Simulation summary

Calculations on a bilayer of ZrSSe (S-Zr-Se from the bottom) on HfSe2 in AbC CaB stacking (sites lettered from the bottom, anions in capitals, strained to a common lattice) with HSE06-D3(BJ) on r²SCAN+rVV10 geometries (remark: not checked against measurements; sensitive to the layer spacing, which this method didn't relax) yield a bilayer energy minus that of the AbC AbC stacking sequence of 128.36 meV per unit cell.

Calculations on a Zn atom (bonded to 4 O; 3.46 Å from the defect) at an O vacancy (charge +2; the missing O was bonded to 1 Ga and 3 Zn; nearest metals Zn at 2.3 Å, Zn at 2.4 Å, Zn at 2.5 Å, Ga at 3.1 Å and Zn at 3.4 Å) in amorphous gallium-zinc oxide (1:5 Ga:Zn) with r2SCAN (remark: such values missed their lab check; a learned potential made the glass; includes a lasting rearrangement of the glass) yield a nuclear quadrupole coupling constant C_Q of ⁶⁷Zn of 33.1 MHz and a η (EFG) of 0.47.

Calculations on EtOH adsorbed on bare zinc-blende ZnS(110) (non-dissociative adsorption, θ = 0.82 nm⁻²) with RPBE-D3//r²SCAN+rVV10 (remark: the same calculation in r2SCAN+rVV10 missed its lab check) yield an electronic adsorption energy ΔE_ads, exothermic negative of -0.88 eV.

Calculations on the reaction Ni(Me-amd)2* → Ni(CH3NC(CH3)NCH2)(Me-amd)* + H* on Ni/Si-terminated NiSi(111) precovered with 3.9 CH3 per nm² (1.54 nm² cell, Me-amd: N,N'-dimethylacetamidinate) with rev-vdW-DF2 (remark: this method missed its lab check on clean surfaces' barriers; the layer rearranges into a higher form than its reference, and a lower one may exist) yield a forward activation barrier from the adsorbed reactant of 0.94 eV, an ETS relative to the gas-phase reactant of -2.25 eV and a transition-state energy relative to that on the clean surface, both referenced to the gas phase of 1.22 eV.

With HSE06 on r²SCAN geometries, we obtain for the O atom (of those within 4 Å) whose 1s level changes most at an O vacancy (charge 0) in amorphous In-Ga-Zn oxide (In:Ga:Zn = 1:1:2) (remark: such values missed their lab check; a learned potential made the glass; some sites may ionize in a larger cell; some sites aren't minima in HSE06; some sites include a lasting rearrangement of the glass) a ¹⁷O C_Q magnitude (mean of 32 sites) of 3.30 MHz, a minimum magnitude of the ¹⁷O quadrupolar coupling constant C_Q over 32 sites of 0.90 MHz, a maximum magnitude of the ¹⁷O quadrupolar coupling constant C_Q over 32 sites of 5.91 MHz, a spread (1 s.d.) in the absolute value of the nuclear quadrupole coupling constant C_Q of ¹⁷O among 32 sites of 1.36 MHz, a mean absolute nuclear quadrupole coupling constant C_Q of oxygen-17 across the 4 sites bonded to 2 gallium and 1 zinc neighbours of 5.16 MHz and a mean absolute nuclear quadrupole coupling constant C_Q of oxygen-17 across the 3 sites bonded to 1 gallium and 3 zinc neighbours of 2.44 MHz.

With rev-vdW-DF2, we obtain for a single MoSe₂ sheet on a polar monolayer In₂S₃ substrate of the α-In₂Se₃ structure type ((2×2)/(√3×√3)R30° supercell, polar layer strained to match, polarization pointing away from MoSe₂ on its octahedral side) (remark: not checked against measurements; rough, as the gap is nearly or fully closed) a calculated energy gap of 0.0 eV.

Calculations on an interstitial fluorine atom complexed with an interstitial fluorine atom (Fᵢ–Fᵢ) in wurtzite gallium mononitride (charge -2, Cs symmetry, local vibrational mode: the highest of 3 found about its light atoms, shared by the defect's F and F, in a phonon gap) with PBEsol at r²SCAN's lattice (remark: its lab check passed, but had no case like this) yield a harmonic vibrational frequency (72-site supercell, single k-point) of 449 cm⁻¹.

With r²SCAN+rVV10, we obtain for the reaction N-H* + AlH3(NMe3) → N-AlH2(NMe3)* + H2 (first ligand exchange) on β-Si3N4(0001) with 6.0 NH2 and 6.0 NH per nm² (1.50 nm² cell) (remark: this method missed its lab check on barriers) an Ea (from the adsorbed state) of 1.12 eV, a transition-state energy relative to the separated reactants of 0.29 eV and an activation barrier for the reverse reaction, starting from the adsorbed products of 1.47 eV.

With harmonic transition-state theory on RPBE//rev-vdW-DF2, we obtain for the reaction Pt(CO)* → Pt* + CO* on Si-terminated PtSi(011) (axes b < a < c) precovered with 5.1 Cl per nm² (in-plane cell area 1.58 nm²) (remark: the surface itself rearranges) a log10(kf/s⁻¹) at 200 °C of -4.8, a log10(kf/s⁻¹) at 300 °C of -1.9, a log10(kf/s⁻¹) at 400 °C of 0.1 and a base-10 logarithm of the per-site reverse rate constant in s⁻¹ at 300 °C and unit coverages of 12.7.

Calculations on gaseous TiCl3(NEtMe) (name: trichloro(ethylmethylamido)titanium) with G0W0@ωB97X-D3(BJ)//ωB97X-D3(BJ) (remark: not checked against measurements) yield an IE of occupied level 13, numbered from the top with degenerate levels merged of 16.6 eV, an IE of occupied level 14, numbered from the top with degenerate levels merged of 17.0 eV, an IE of occupied level 15, numbered from the top with degenerate levels merged of 20.1 eV, an IE of occupied level 16, numbered from the top with degenerate levels merged of 22.5 eV, an IE of occupied level 17, numbered from the top with degenerate levels merged of 24.2 eV and an IE of occupied level 18, numbered from the top with degenerate levels merged of 24.7 eV.

Calculations on a substitutional nitrogen impurity at the oxygen site complexed with a substitutional sulfur impurity at the oxygen site (N_{O}–S_{O}) in β-gallium sesquioxide (charge +1, on the O site with 3 Ga at 1.84 to 1.94 Å, atom: Ga with 5 O at 1.88 to 2.19 Å and 1 S at 2.31 Å, 2.3 Å from the defect) with r²SCAN ΔSCF (remark: such values missed their lab check, which had only other elements) yield a Ga 2p BE shift referenced to the same crystallographic site in the pristine host of 0.53 eV, a Ga 2p binding energy minus its site-averaged value in the defect-free lattice of 0.48 eV, an initial-state component of the gallium 2p XPS chemical shift, referenced to the same crystallographic site in the defect-free host of 0.74 eV and a final-state contribution to the Ga 2p core-level shift relative to the same site in the perfect crystal of -0.21 eV.

With binary-encounter-Bethe (BEB) theory on Hartree-Fock orbitals with an ωB97M-V threshold, we obtain for gaseous AsF2 (name: arsenic difluoride) (remark: this method missed its lab check) a maximum of the total ionization cross section σ_ion(E) for electron collisions of 4.95 Å².